Task: estimate the B3LYP-D4/C-PCM result for the second transition state (TS2) in the mechanism by which HF cleaves the Y–O bond of YCl₂(H₂O)-OY(OH)₂(H₂O) (a cluster representing Y₂O₃) in water (3 further explicit waters, etchant at 1 mol/L, a path on which the metal first binds the new group; at this point: Y-O breaks).
Answer: Y–O(leaving group) distance 3.229 Å and abs(ν_imag) 89 cm-1